Simulation summary

Compound & Space group & Case & Method & Remark & E_surf [J/m^2] \\
\hline
(0001) hexagonal Au2 Ga2 Sb1 surface & P63/mmc, hexagonal & 6.4 Å thick film & HSE06 & doubtful: it includes the strain energy of another functional's geometry & 0.63 \\
(0001) rhombohedral Al1 Ca4 Zn2 surface & R-3m, rhombohedral & 8.4 Å thick film & rMS-RPBEl & doubtful: it includes the strain energy of another functional's geometry & 0.37 \\
(110) triclinic I2 Pd1 Se1 surface & P-1, triclinic & 10.7 Å thick film & LDA & doubtful: it includes the strain energy of another functional's geometry & 0.28 \\
Nb6Mo5Cu & Immm & (001) surface, 13.5 Å film & r2SCAN+SOC & doubtful: it includes the strain energy of another functional's geometry & 2.82 \\
Zr2Ti4MoN7 & C2/m & (100) surface, 9.6 Å film & PET-MAD-S 1.6 (machine-learned potential) & - & 2.02 \\
SrIn5 & P6/mmm & (10-10) surface, 17.9 Å film & HSE06 & doubtful: it includes the strain energy of another functional's geometry & 0.64 \\
(010) monoclinic Cu1 In1 Pd4 surface & C2/m, monoclinic & 7.6 Å thick film & PBEsol & - & 1.72 \\
(100) orthorhombic N4 Nb2 V1 Zr1 surface & Imm2, orthorhombic & 5.9 Å thick film & PBEsol & - & 2.74 \\